First-principles data

compound	case	theory	remark	desorption energy of the etch product [eV]
β-ZrF$_4$(100) surface	reaction Zr(CH3CN)* + 4 F* → Zr vacancy + ZrF4(CH3CN)(g) at a top Zr atom (originally bonded to 6 F), surface area of 1.54 nm² per cell	HSE06-D3(BJ)//r2SCAN+rVV10	not checked against measurements	3.83
fluorinated (-111)-oriented slab of monoclinic HfO$_2$ with 18.3 × 10¹⁴ fluorine atoms per cm²	reaction Hf(Me2amd)2* + 2 F* → Hf vacancy + HfF2(Me2amd)2(g) (Me2amd = N,N'-dimethylacetamidinate) at a top Hf atom (originally bonded to already come out onto the surface, 6.3 Å from its site, and has 6 F), after surface restructuring, in a cell of 1.31 nm²	r2SCAN+rVV10	not checked against measurements; includes a rearrangement of the surface; the surface has many rebuilt forms, and lower ones may exist; the surface is metastable, as it has a lower form	4.25
HfF4(100)	reaction HfBr4* → Hf vacancy + HfBr4(g) at a top Hf atom (originally bonded to 6 F), 1.52 nm² cell	HSE06-D3(BJ)//r2SCAN+rVV10	not checked against measurements; a state may be metastable	1.93
amorphous AlF$_3$	reaction Al(hfac)2* + F* → Al vacancy + AlF(hfac)2(g) at a top Al atom (originally bonded to 5 F), surface area of 1.39 nm² per cell	r2SCAN+rVV10	not checked against measurements; crowded by its periodic images; one site of one small amorphous model	3.97